Calculated properties

Q: What does r²SCAN give for NdRhSi2 (space group Cmcm, no. 63)?
A: The highest phonon energy is 47 meV.

Q: What does r2SCAN + spin-orbit coupling give for hole transport in RbSmO2 (space group R-3m, no. 166)?
A: The highest power factor over relaxation time (300 K) is 45 ×10¹⁰ W/(m K² s), the highest power factor over relaxation time (600 K) is 53 ×10¹⁰ W/(m K² s) and the highest power factor over relaxation time (900 K) is 53 ×10¹⁰ W/(m K² s).

Task: estimate the HSE06 + spin-orbit coupling result for negative charge carriers (e⁻) in HgCdTe2 (space group Cm, no. 8).
Answer: Seebeck coefficient at 900 K (doping 1e+18 per cm³) -233 μV/K and Seebeck coefficient at 900 K (doping 1e+19 per cm³) -122 μV/K

Q: What does HSE06 + spin-orbit coupling give for BaSi7P10 (space group P1, no. 1)?
A: The undoped Seebeck coefficient (900 K) is -590 μV/K.

Task: estimate the r2SCAN + spin-orbit coupling result for negative charge carriers (e⁻) in NbO2 (space group P2_1/c, no. 14) (remark: The undoped crystal's own electrons and holes change the coefficient by 10 μV/K or more up to 10¹⁸ per cm³ at 300 K, up to 10²⁰ at 600 K and up to 10²⁰ at 900 K, and the second set's often at heavier doping and lower temperature too. Those values hang on the gap, and on giving electrons and holes the same relaxation time. r2SCAN usually makes a gap too narrow. HSE06 gives these bands a gap of 0.99 eV).
Answer: Seebeck coefficient at 900 K (doping 1e+18 per cm³) -149 μV/K, Seebeck coefficient at 900 K (doping 1e+19 per cm³) -154 μV/K, Seebeck coefficient at 900 K (doping 1e+20 per cm³) -191 μV/K and Seebeck coefficient at 900 K (doping 1e+21 per cm³) -172 μV/K

Task: estimate the r²SCAN result for Sr5Ta4O15 (space group P-3c1).
Answer: mean phonon frequency (Sr) 134 cm-1, mean phonon frequency (Ta) 186 cm-1 and mean phonon frequency (O) 424 cm-1

Task: estimate the r²SCAN result for KNaReH9 (space group Pnma) (at 300 K).
Answer: lattice thermal conductivity within one 100 nm grain (a) 1.6 W/(m K), lattice thermal conductivity within one 100 nm grain (b) 1.8 W/(m K) and lattice thermal conductivity within one 100 nm grain (c) 1.6 W/(m K)

Task: estimate the r2SCAN+U result for Mn-cordierite (Mn2Al4Si5O18) (T/K = 600).
Answer: lattice thermal conductivity 3.0 W/(m K), isotopically pure lattice thermal conductivity 3.0 W/(m K), lattice thermal conductivity in 100 nm grains 2.5 W/(m K), lattice thermal diffusivity 1.2 mm²/s, isochoric heat capacity 2.57 MJ/(m³ K) and heat capacity weighted anharmonic linewidth percent of frequency 3.5